We ran r2SCAN+rVV10//rev-vdW-DF2 on CHCHC* → CHC* + CH* on Ru(0001) (remark: the same calculation in rev-vdW-DF2 missed its lab check) and found that its activation barrier from the adsorbed reactant is 0.91 eV. We ran optB88-vdW//rev-vdW-DF2 on the decomposition of surface-bound CH2CHCH(CH2)O to surface-bound CH2CHCHCH2 and oxygen adatom on Mo(110) (remark: the same calculation in rev-vdW-DF2 missed its lab check) and found that its activation barrier from the adsorbed reactant is 0.06 eV.